According to r2SCAN+D3(BJ), P replacing Se (next to 2 Ta and 1 W) in TaWS3Se (P1) (sublattice concentration 1/4) has an electronic DOS in a window of about ±0.4 eV centered on the Fermi energy of 0.421 states/eV per atom.
According to r2SCAN, VCoNi2 (P4/mmm) (remark: doubtful: the cell and its end members may not have kept one structure) has an E_mix (ref. VCo3 and VNi3, both Pm-3m) of -18.92 meV/atom.